Calculated properties

With r²SCAN, we obtain for an O atom (bonded to 2 In and 2 Zn; 3.49 Å from the defect) at interstitial H (charge +1; as a hydroxyl; nearest metals In at 2.6 Å, In at 2.6 Å, Zn at 2.7 Å, Zn at 2.7 Å and In at 3.0 Å) in amorphous multicomponent oxide with In, Ga and Zn cations in a mole ratio of 5:1:6 (remark: not checked against measurements; a learned potential made the glass; without the cell's charged background, about 0.2 eV higher per unit of positive charge; with the core hole its sign may differ) an initial-state O 1s core-level binding energy shift relative to the O average in the defect-free film of -0.18 eV and an O 1s binding energy shift in the initial-state approximation, relative to the same atom without the defect of -0.22 eV.
Calculations on an O atom (bonded to 4 In; 3.38 Å from the defect) at an O vacancy with one H 2.5 Å away (charge -1; as H on metal; the missing O was bonded to 3 In and 1 Ga; the metals nearest to the vacant site are Ga at 1.6 Å, In at 2.1 Å, In at 2.2 Å, In at 2.4 Å and In at 3.6 Å) in amorphous In-Ga-Zn oxide (In:Ga:Zn = 10:1:1) with r²SCAN (remark: not checked against measurements; a learned potential made the glass; the structure isn't a minimum in HSE06; metals trap two of the electrons, and in HSE06 such forms are almost never as stable as charge +1; without the cell's charged background, about 0.2 eV higher per unit of positive charge; with the core hole its sign may differ) yield an initial-state O 1s core-level binding energy shift relative to the O average in the defect-free film of 0.20 eV and an O 1s binding energy shift in the initial-state approximation, relative to the same atom without the defect of 0.10 eV.
With r²SCAN, we obtain for an O atom (bonded to 1 Ga and 3 Zn; 3.89 Å from the defect) at interstitial H (charge +1; as a hydroxyl; nearest metals Zn at 2.2 Å, Ga at 2.3 Å, Zn at 2.4 Å, Zn at 2.6 Å and Ga at 2.6 Å) in amorphous Ga-Zn oxide (Ga:Zn = 1:1) (remark: not checked against measurements; a learned potential made the glass; without the cell's charged background, about 0.2 eV higher per unit of positive charge; with the core hole its sign may differ) an initial-state O 1s core-level binding energy shift relative to the O average in the defect-free film of 0.97 eV and an O 1s binding energy shift in the initial-state approximation, relative to the same atom without the defect of 0.05 eV.
Calculations on an O atom (bonded to 1 In and 2 Ga; 3.31 Å from the defect) at an O vacancy holding two H (charge +2; as one H on metal and a hydroxyl; the missing O was bonded to 3 Ga; nearest metals Ga at 1.8 Å, Ga at 2.3 Å, Ga at 2.7 Å, Ga at 3.0 Å and Ga at 3.0 Å) in amorphous indium-gallium oxide (1:2 In:Ga) with r²SCAN (remark: not checked against measurements; a learned potential made the glass; without the cell's charged background, about 0.2 eV higher per unit of positive charge; with the core hole its sign may differ) yield an initial-state O 1s core-level binding energy shift relative to the O average in the defect-free film of -0.05 eV and an O 1s binding energy shift in the initial-state approximation, relative to the same atom without the defect of -0.09 eV.
Calculations on an O atom (bonded to 2 In, 1 Ga and 1 Zn; 3.84 Å from the defect) at an O vacancy (charge 0; the missing O was bonded to 1 In, 1 Ga and 2 Zn; nearest metals In at 1.7 Å, Zn at 1.9 Å, Zn at 2.2 Å, Ga at 2.6 Å and In at 3.6 Å) in amorphous multicomponent oxide with In, Ga and Zn cations in a mole ratio of 3:2:1 with r²SCAN (remark: not checked against measurements; a learned potential made the glass; includes a lasting rearrangement of the glass; with the core hole its sign may differ) yield an initial-state O 1s core-level binding energy shift relative to the O average in the defect-free film of 0.36 eV and an O 1s binding energy shift in the initial-state approximation, relative to the same atom without the defect of -0.18 eV.
Calculations on an O atom (bonded to 1 In, 1 Ga and 1 Zn; 2.89 Å from the defect) at an O vacancy holding one H (charge -1; as H on metal; the missing O was bonded to 2 In, 1 Ga and 1 Zn; nearest metals In at 1.8 Å, In at 2.2 Å, Ga at 2.4 Å, Zn at 2.8 Å and Zn at 3.4 Å) in amorphous multicomponent oxide with In, Ga and Zn cations in a mole ratio of 2:1:3 with r²SCAN (remark: not checked against measurements; a learned potential made the glass; it may ionize in a larger cell; metals trap two of the electrons, and in HSE06 such forms are almost never as stable as charge +1; includes a lasting rearrangement of the glass; without the cell's charged background, about 0.2 eV higher per unit of positive charge; with the core hole its sign may differ) yield an initial-state O 1s core-level binding energy shift relative to the O average in the defect-free film of -0.10 eV and an O 1s binding energy shift in the initial-state approximation, relative to the same atom without the defect of -0.25 eV.
With r²SCAN, we obtain for an O atom (bonded to 3 Ga; 3.38 Å from the defect) at an O vacancy holding one H (charge -1; as H on metal; the missing O was bonded to 3 Ga; nearest metals Ga at 1.7 Å, Ga at 1.7 Å, Ga at 2.0 Å, Ga at 3.3 Å and Ga at 3.3 Å) in amorphous Ga₂O₃ (remark: not checked against measurements; a learned potential made the glass; metals trap two of the electrons; without the cell's charged background, about 0.2 eV higher per unit of positive charge; with the core hole its sign may differ) an initial-state O 1s core-level binding energy shift relative to the O average in the defect-free film of -0.20 eV and an O 1s binding energy shift in the initial-state approximation, relative to the same atom without the defect of -0.35 eV.
Calculations on an O atom (bonded to 2 In and 1 Ga; 3.40 Å from the defect) at interstitial H (charge +1; as a hydroxyl; nearest metals In at 2.7 Å, In at 2.7 Å, In at 2.8 Å, Ga at 3.0 Å and Ga at 3.4 Å) in amorphous indium-gallium oxide (1:1 In:Ga) with r²SCAN (remark: not checked against measurements; a learned potential made the glass; without the cell's charged background, about 0.2 eV higher per unit of positive charge; with the core hole its sign may differ) yield an initial-state O 1s core-level binding energy shift relative to the O average in the defect-free film of -0.05 eV and an O 1s binding energy shift in the initial-state approximation, relative to the same atom without the defect of 0.19 eV.
Calculations on an O atom (neighbours Ga at 1.86 Å (which has 5 O), Zn at 1.96 Å (4 O), Zn at 2.00 Å (3 O); 3.05 Å from the defect) at interstitial H (charge -1; as H on metal; nearest metals Zn at 1.7 Å, Zn at 1.8 Å, Zn at 2.7 Å, Zn at 3.0 Å and Zn at 3.3 Å) in amorphous gallium-zinc oxide (1:2 Ga:Zn) with r²SCAN (remark: not checked against measurements; a learned potential made the glass; usually not the lowest form at this charge; includes a lasting rearrangement of the glass; without the cell's charged background, about 0.2 eV higher per unit of positive charge; with the core hole its sign may differ) yield an initial-state O 1s core-level binding energy shift relative to the O average in the defect-free film of -0.39 eV and an O 1s binding energy shift in the initial-state approximation, relative to the same atom without the defect of -0.26 eV.
Calculations on an O atom (bonded to 1 In, 2 Ga and 1 Zn; 2.70 Å from the defect) at an O vacancy (charge 0; the missing O was bonded to 1 In, 1 Ga and 1 Zn; nearest metals Ga at 1.7 Å, Zn at 1.7 Å, In at 2.9 Å, Ga at 3.1 Å and Ga at 3.2 Å) in amorphous multicomponent oxide with In, Ga and Zn cations in a mole ratio of 1:2:1 with r²SCAN (remark: not checked against measurements; a learned potential made the glass; includes a lasting rearrangement of the glass; with the core hole its sign may differ) yield an initial-state O 1s core-level binding energy shift relative to the O average in the defect-free film of 0.51 eV and an O 1s binding energy shift in the initial-state approximation, relative to the same atom without the defect of 0.23 eV.
Calculations on an O atom (bonded to 1 In, 1 Ga and 1 Zn; 2.68 Å from the defect) at an O vacancy holding two H (charge +2; as one H on metal and a hydroxyl; the missing O was bonded to 1 In, 1 Ga and 1 Zn; nearest metals Ga at 1.7 Å, In at 2.3 Å, Zn at 2.4 Å, In at 3.3 Å and Zn at 3.4 Å) in amorphous multicomponent oxide with In, Ga and Zn cations in a mole ratio of 2:1:2 with r²SCAN (remark: not checked against measurements; a learned potential made the glass; without the cell's charged background, about 0.2 eV higher per unit of positive charge; with the core hole its sign may differ) yield an initial-state O 1s core-level binding energy shift relative to the O average in the defect-free film of 0.27 eV and an O 1s binding energy shift in the initial-state approximation, relative to the same atom without the defect of -0.10 eV.
With r²SCAN, we obtain for an O atom (bonded to 1 In and 2 Ga; 3.60 Å from the defect) at an O vacancy (charge 0; the missing O was bonded to 1 In and 2 Ga; nearest metals Ga at 1.6 Å, Ga at 1.6 Å, In at 2.3 Å, Ga at 3.5 Å and Ga at 3.8 Å) in amorphous multicomponent oxide with In, Ga and Zn cations in a mole ratio of 2:3:1 (remark: not checked against measurements; a learned potential made the glass; with the core hole its sign may differ) an initial-state O 1s core-level binding energy shift relative to the O average in the defect-free film of -0.21 eV and an O 1s binding energy shift in the initial-state approximation, relative to the same atom without the defect of 0.01 eV.
With r²SCAN, we obtain for an O atom (bonded to 3 Ga; 2.74 Å from the defect) at an O vacancy (charge 0; the missing O was bonded to 1 In and 2 Ga; nearest metals In at 1.2 Å, Ga at 1.6 Å, Ga at 3.2 Å, Ga at 3.3 Å and Ga at 3.4 Å) in amorphous In-Ga-Zn oxide (In:Ga:Zn = 1:4:1) (remark: not checked against measurements; a learned potential made the glass; includes a lasting rearrangement of the glass; with the core hole its sign may differ) an initial-state O 1s core-level binding energy shift relative to the O average in the defect-free film of 0.38 eV and an O 1s binding energy shift in the initial-state approximation, relative to the same atom without the defect of -0.35 eV.
With r²SCAN, we obtain for an O atom (bonded to 1 Ga and 3 Zn; 3.96 Å from the defect) at an O vacancy with one H 3.5 Å away (charge -1; as H on metal; the missing O was bonded to 3 In and 1 Ga; the metals nearest to the vacant site are In at 1.6 Å, In at 1.8 Å, In at 2.2 Å, Zn at 3.5 Å and Ga at 3.6 Å) in amorphous InGaZnO₄ (remark: not checked against measurements; a learned potential made the glass; metals trap two of the electrons, and in HSE06 such forms are almost never as stable as charge +1; without the cell's charged background, about 0.2 eV higher per unit of positive charge; with the core hole its sign may differ) an initial-state O 1s core-level binding energy shift relative to the O average in the defect-free film of 0.01 eV and an O 1s binding energy shift in the initial-state approximation, relative to the same atom without the defect of -0.07 eV.
With r²SCAN, we obtain for an O atom (bonded to 1 In and 2 Ga; 2.72 Å from the defect) at interstitial H (charge -1; as H on metal; nearest metals Ga at 1.6 Å, In at 2.3 Å, Ga at 3.0 Å, In at 3.1 Å and Ga at 3.2 Å) in amorphous In-Ga oxide (In:Ga = 1:5) (remark: not checked against measurements; a learned potential made the glass; usually not the lowest form at this charge; without the cell's charged background, about 0.2 eV higher per unit of positive charge; with the core hole its sign may differ) an initial-state O 1s core-level binding energy shift relative to the O average in the defect-free film of 0.26 eV and an O 1s binding energy shift in the initial-state approximation, relative to the same atom without the defect of -0.17 eV.
Calculations on an O atom (bonded to 1 In and 2 Ga; 2.78 Å from the defect) at an O vacancy (charge +2; the missing O was bonded to 3 Ga; nearest metals Ga at 2.2 Å, Ga at 2.5 Å, Ga at 2.6 Å, Ga at 2.8 Å and Ga at 3.1 Å) in amorphous indium-gallium oxide (2:1 In:Ga) with r²SCAN (remark: not checked against measurements; a learned potential made the glass; the structure isn't a minimum in HSE06; without the cell's charged background, about 0.2 eV higher per unit of positive charge; with the core hole its sign may differ) yield an initial-state O 1s core-level binding energy shift relative to the O average in the defect-free film of -0.05 eV and an O 1s binding energy shift in the initial-state approximation, relative to the same atom without the defect of 0.53 eV.
With r²SCAN, we obtain for an O atom (neighbours Ga at 1.91 Å (which has 4 O), Zn at 1.92 Å (3 O), Zn at 2.07 Å (4 O), Zn at 2.39 Å (5 O); 2.42 Å from the defect) at an O vacancy holding one H (charge +1; as H on metal; the missing O was bonded to 1 Ga and 3 Zn; nearest metals Ga at 1.7 Å, Zn at 2.0 Å, Zn at 2.1 Å, Zn at 2.6 Å and Zn at 3.4 Å) in amorphous multicomponent oxide with In, Ga and Zn cations in a mole ratio of 1:3:6 (remark: not checked against measurements; a learned potential made the glass; without the cell's charged background, about 0.2 eV higher per unit of positive charge; with the core hole its sign may differ) an initial-state O 1s core-level binding energy shift relative to the O average in the defect-free film of 0.27 eV and an O 1s binding energy shift in the initial-state approximation, relative to the same atom without the defect of 0.61 eV.
With r²SCAN, we obtain for an O atom (bonded to 1 In and 3 Zn; 2.99 Å from the defect) at interstitial H (charge -1; as a hydroxyl; nearest metals Zn at 2.6 Å, Zn at 2.6 Å, In at 2.7 Å, In at 2.7 Å and Zn at 3.0 Å) in amorphous indium-zinc oxide (1:1 In:Zn) (remark: not checked against measurements; a learned potential made the glass; it may ionize in a larger cell; metals trap two of the electrons, and in HSE06 such forms are almost never as stable as charge +1; includes a lasting rearrangement of the glass; without the cell's charged background, about 0.2 eV higher per unit of positive charge; with the core hole its sign may differ) an initial-state O 1s core-level binding energy shift relative to the O average in the defect-free film of 0.21 eV and an O 1s binding energy shift in the initial-state approximation, relative to the same atom without the defect of -0.20 eV.
Calculations on an O atom (bonded to 2 Ga and 1 Zn; 3.39 Å from the defect) at interstitial H (charge -1; as H on metal; nearest metals Ga at 1.6 Å, Zn at 1.9 Å, Ga at 3.0 Å, Ga at 3.2 Å and Ga at 3.2 Å) in amorphous gallium-zinc oxide (5:1 Ga:Zn) with r²SCAN (remark: not checked against measurements; a learned potential made the glass; usually not the lowest form at this charge; without the cell's charged background, about 0.2 eV higher per unit of positive charge; with the core hole its sign may differ) yield an initial-state O 1s core-level binding energy shift relative to the O average in the defect-free film of 0.05 eV and an O 1s binding energy shift in the initial-state approximation, relative to the same atom without the defect of -0.06 eV.
Calculations on an O atom (bonded to 1 In and 3 Zn; 3.23 Å from the defect) at an O vacancy with one H 4.0 Å away (charge -1; as H on metal; the missing O was bonded to 2 In and 2 Zn; the metals nearest to the vacant site are In at 1.3 Å, In at 1.7 Å, In at 2.8 Å, Zn at 3.8 Å and Ga at 3.8 Å) in amorphous multicomponent oxide with In, Ga and Zn cations in a mole ratio of 3:1:2 with r²SCAN (remark: not checked against measurements; a learned potential made the glass; metals trap two of the electrons, and in HSE06 such forms are almost never as stable as charge +1; without the cell's charged background, about 0.2 eV higher per unit of positive charge; with the core hole its sign may differ) yield an initial-state O 1s core-level binding energy shift relative to the O average in the defect-free film of 0.10 eV and an O 1s binding energy shift in the initial-state approximation, relative to the same atom without the defect of -0.04 eV.
With r²SCAN, we obtain for an O atom (bonded to 1 Ga and 3 Zn; 2.32 Å from the defect) at interstitial H (charge -1; as H on metal; nearest metals Ga at 1.6 Å, Zn at 2.3 Å, Zn at 2.4 Å, Ga at 2.7 Å and Zn at 3.1 Å) in amorphous multicomponent oxide with In, Ga and Zn cations in a mole ratio of 1:3:2 (remark: not checked against measurements; a learned potential made the glass; usually not the lowest form at this charge; without the cell's charged background, about 0.2 eV higher per unit of positive charge; with the core hole its sign may differ) an initial-state O 1s core-level binding energy shift relative to the O average in the defect-free film of 0.09 eV and an O 1s binding energy shift in the initial-state approximation, relative to the same atom without the defect of -0.20 eV.
Calculations on an O atom (bonded to 3 In and 1 Ga; 2.81 Å from the defect) at an O vacancy holding one H (charge +1; as H on metal; the missing O was bonded to 4 In; nearest metals In at 2.1 Å, In at 2.2 Å, In at 2.6 Å, In at 2.6 Å and In at 3.7 Å) in amorphous multicomponent oxide with In, Ga and Zn cations in a mole ratio of 3:1:1 with r²SCAN (remark: not checked against measurements; a learned potential made the glass; without the cell's charged background, about 0.2 eV higher per unit of positive charge; with the core hole its sign may differ) yield an initial-state O 1s core-level binding energy shift relative to the O average in the defect-free film of 0.87 eV and an O 1s binding energy shift in the initial-state approximation, relative to the same atom without the defect of 0.24 eV.
With r²SCAN, we obtain for an O atom (bonded to 2 In and 1 Ga; 4.00 Å from the defect) at an O vacancy holding one H (charge -1; as H on metal; the missing O was bonded to 1 In, 1 Ga and 2 Zn; nearest metals Zn at 1.6 Å, Ga at 1.7 Å, Zn at 2.0 Å, In at 2.6 Å and Zn at 3.2 Å) in amorphous multicomponent oxide with In, Ga and Zn cations in a mole ratio of 4:2:3 (remark: not checked against measurements; a learned potential made the glass; it may ionize in a larger cell; metals trap two of the electrons, and in HSE06 such forms are almost never as stable as charge +1; without the cell's charged background, about 0.2 eV higher per unit of positive charge; with the core hole its sign may differ) an initial-state O 1s core-level binding energy shift relative to the O average in the defect-free film of 0.11 eV and an O 1s binding energy shift in the initial-state approximation, relative to the same atom without the defect of -0.02 eV.
Calculations on an O atom (neighbours Zn at 1.93 Å (which has 4 O), Zn at 1.96 Å (4 O), In at 2.16 Å (6 O), Zn at 2.28 Å (5 O); 3.98 Å from the defect) at an O vacancy (charge 0; the missing O was bonded to 1 In and 3 Zn; nearest metals Zn at 1.5 Å, Zn at 1.7 Å, Zn at 1.8 Å, In at 2.8 Å and In at 2.9 Å) in amorphous indium-zinc oxide (1:2 In:Zn) with r²SCAN (remark: not checked against measurements; a learned potential made the glass; with the core hole its sign may differ) yield an initial-state O 1s core-level binding energy shift relative to the O average in the defect-free film of -0.15 eV and an O 1s binding energy shift in the initial-state approximation, relative to the same atom without the defect of -0.32 eV.